Task: estimate the RPA, on RPBE's structures result for a (001) slab of HfNbSb (hafnium niobium antimonide) [I4/mmm].
Answer: RPA adsorption energy of CO -0.87 eV

Task: estimate the HSE06, as a correction to r²SCAN result for the (10-14) surface of geikielite (MgTiO3) [R-3] (remark: about 1.6 eV less on a face of like energy).
Answer: HSE06 electron affinity 3.07 eV and IP (HSE06, most stable facet) 8.44 eV

Task: estimate the DFT-r2SCAN result for a (101) slab of Ho₂SnTe (holmium tin telluride) [I4₁/amd].
Answer: vacuum work function 3.60 eV

Task: estimate the r²SCAN+rVV10 result for GaSiO₃ [I4₁/a] (remark: with most of the surface rearranged).
Answer: surface energy weighted by Wulff facet area fractions 0.91 J/m^2, percentage area of the main crystallographic form in the equilibrium habit 44 %, Wulff shape flatness 1 and Wulff shape elongation 1.36

Task: estimate the DFT-r2SCAN result for Ga2GeSe [I-42d].
Answer: V/N 23.8 A^3/atom

Task: estimate the RPBE result for a (100) slab of Sr-Cu-Sn compound SrCu₄Sn₂ [I4/mcm].
Answer: Ead of C using RPBE 3.67 eV

Q: What does r²SCAN+rVV10 give for a (111̄)-oriented monoclinic Li₂ZrO₃ surface?
A: The specific surface energy is 1.31 J/m^2.

Q: What does DD-RSH-CAM with spin-orbit coupling give for Ca₄Bi₂O₉ (calcium bismuth oxide) [P3̄c1]?
A: The offset of the lowest direct gap above the band gap calculated with DD-RSH-CAM is 0.00 eV.

Q: What does r²SCAN+rVV10 give for a (010) slab of SrCaGe (strontium calcium germanide) [Pnma]?
A: The semilocal IP is 3.16 eV and the electron affinity (semilocal DFT) is 2.45 eV.

Q: What does DFT-r2SCAN give for La₃Rh₄Si₄ (lanthanum rhodium silicide) [Immm]?
A: The total magnetic moment per atom is 0.00 μB/atom.

Task: estimate the DFT-r2SCAN result for Pd6PbTe2 [I4mm].
Answer: compression modulus 102 GPa

Q: What does r²SCAN+rVV10 give for Ag₁₆In₁₅RuTe₂₄Se₈ [P1] (remark: the magnetic order is undecided)?
A: The total magnetic moment per atom is 0.02 μB/atom.

Task: estimate the r²SCANh result for Ti₇Nb(CO₃)₁₆ [P1̄].
Answer: theoretical density 2.73 g/cm³ and energy above the lowest-energy combination of other phases 51 meV per atom

Task: estimate the DFT-r2SCAN result for Sr₂La₂O₅ (strontium lanthanum oxide) [R3̄m] (remark: without LO-TO splitting).
Answer: highest phonon wavenumber at q = 0 (without LO–TO splitting) 481 cm^-1

Q: What does r²SCAN+rVV10, against HSE06's band edges give for arsenic on the silicon site in CdI2-type SiS₂ [P3̄m1]?
A: The donor depth below Ec is 1.27 eV, the acceptor level position above Ev is 1.36 eV and the depth of the defect's deepest level from the nearer band edge is 0.95 eV.

Q: What does DFT-r2SCAN give for a neutral O vacancy in Bi3O3S [R-3]?
A: The change in net magnetic moment per vacancy is 0.00 μB.

Task: estimate the DD-r²SCANH with spin-orbit coupling result for hexagonal BaTiO3 [P63/mmc].
Answer: calculated energy band gap 3.77 eV
When BaTiO3 (perovskite) is measured, the band gap is 3.2 eV (approximate, undoped).

Q: What does DFT-HSE06 give for CaB₂O₄ [P2₁/c]?
A: The calculated direct band gap is 8.49 eV.

Task: estimate the DFT-HSE06 result for La₃TiO₆ (lanthanum titanium oxide) [Cmc2₁].
Answer: formation enthalpy -3.40 eV atom⁻¹

Q: What does r²SCAN+rVV10 give for InSe [R-3m]?
A: The formation enthalpy is -0.65 eV atom⁻¹.
As measured, InSe (phase not stated) has a formation enthalpy of -28 kcal/mol (298 K).

Q: What does GW (G₀W₀@r²SCAN) give for cubic perovskite BaSnO₃ (start: r²SCAN)?
A: The calculated energy band gap is 2.97 eV.
Experiment gives BaSnO3 (Pm-3m) a band gap of 3.2 eV (perovskite).

Task: estimate the DFT-r2SCAN result for the Zr-Cd-In compound Zr₂CdIn₃ [Cmmm].
Answer: shear elastic modulus 53 GPa and Young's modulus 133 GPa

Task: estimate the RPBE result for the (201) surface of Ru2IrB2 [P4/mbm].
Answer: Ead of H using RPBE -0.32 eV, Ead of S using RPBE -1.44 eV and RPBE adsorption energy of H relative to that of S 1.12 eV

Q: What does DFT-r2SCAN give for Y₄C₃ (yttrium carbide) [Pm3̄m] (NSP calculation)?
A: The V/N is 18.6 A^3/atom.